Calculated properties

When Ta$_7$B$_2$ (No. 47) is calculated with r2SCAN, the net magnetic moment is 0.00 μB/atom.

When Ge$_3$As$_2$Se$_6$(0001) surface (No. 166) is calculated with r²SCAN+D4, the ionization energy is 5.01 eV.

When HfScSi (No. 46) is calculated with r2SCAN, the net magnetic moment is 0.00 μB/atom.

When HfGe$_2$N$_4$ (No. 91) is calculated with r2SCAN, the calculated band gap is 0.90 eV.

When Ni2Pd5Cu4Au (P4/mmm) is calculated with PBEsol, the density is 11.64 g/cm³, the energy above competing phases is 31 meV/atom and the states at Fermi level is 0.84 per eV per atom.

When WInAc$_2$O$_3$N$_3$ (No. 146) is calculated with r2SCAN, the net magnetic moment is 0.00 μB/atom.

When TeO$_3$ (No. 70) is calculated with r2SCAN, the formation energy is -0.88 eV/atom. Experiment gives TeO3 (R-3c) a formation enthalpy of -83.6 kcal/mol.

When Be$_7$C$_2$N$_2$ (No. 115) is calculated with diffusion Monte Carlo on cohesion (with LDA's fixed nodes), the cohesive energy by diffusion Monte Carlo is 5.04 eV per atom.

When Nb$_5$Mg$_3$Ca (No. 129) is calculated with r2SCAN, the density is 4.94 g/cm³, the energy above competing phases is 60 meV/atom, the cohesive energy is 4.36 eV/atom and the states at Fermi level is 1.03 per eV per atom.

When CuLu$_3$O$_5$ (No. 11) is calculated with r2SCAN, the volume is 14.3 Å³/atom.

We ran r²SCAN+rVV10 on Ru$_3$Te$_5$ (No. 15) and found that its density is 8.68 g/cm³, its energy above competing phases is 130 meV/atom and its cohesive energy is 4.33 eV/atom.

We ran r2SCAN on Be$_2$La$_2$GeAs (No. 186) and found that its net magnetic moment is 0.00 μB/atom.